Simulation summary

formula, space group, system, method, remark, substitutional energy [eV]
monoclinic Sc6SeS5, No. 12, "point defect O_S (site 2 of 3), 1 out of 20", DFT-HSE06, doubtful: the cell isn't fully relaxed, -0.66
HfPtS2Se2, P3m1, "Te substituting for Se (next to 3 Pt), 1 in 8", r2SCAN+rVV10, doubtful: it includes the strain energy of another functional's geometry, 0.25